{"formula": "triclinic Hg2SiSe2S2", "sg": "P1", "xc": "r2SCANh", "remark": "doubtful: it includes the strain energy of another functional's geometry", "mixing energy relative to Hg2SiS4 and Hg2SiSe4 in the I-4 structure [meV atom⁻¹]": 1.411}